Computed values

The Al_Ga–V_Zn pair in InGaZnO4 in P2/m, no. 10 (Ga and Zn ordered in rows, charge -1, spin 1/2, about C1 symmetry, nucleus: Zn with 4 O at 1.97 to 1.99 Å, 1.99 Å from the atom with the most spin) was studied in PBEsol on HSE06 geometries (remark: this charge is never the stable one; the isotropic part lacks core polarization), where its isotropic part of the zinc-67 hyperfine coupling equals -14.4 MHz and its axial hyperfine parameter b(⁶⁷Zn) (where A∥ = a + 2b) equals -1.70 MHz.

Within PBEsol on HSE06 geometries, P_O in wurtzite ZnO in P6_3mc, no. 186 (charge 0, spin 1/2, about C1 symmetry, nucleus: Zn with 3 O at 1.95 to 1.98 Å and 1 P at 2.29 Å, 2.29 Å from the atom with the most spin) (remark: the isotropic part lacks core polarization) is found to have an isotropic part of the zinc-67 hyperfine coupling of 5.39 MHz and an axial hyperfine parameter b(⁶⁷Zn) (where A∥ = a + 2b) of 5.28 MHz.

The Zn_Si–Zn_Si pair in c-Si (charge -1, spin 1/2, about C2h symmetry, nucleus: Zn with 3 Si at 2.33 to 2.38 Å and 1 Zn at 2.87 Å, part of the defect, 2.38 Å from the atom with the most spin, mean of 2 alike) was studied in PBEsol on HSE06 geometries (remark: probably depends on the cell's size; the isotropic part lacks core polarization), where its isotropic part of the zinc-67 hyperfine coupling equals -4.86 MHz and its axial hyperfine parameter b(⁶⁷Zn) (where A∥ = a + 2b) equals 4.82 MHz.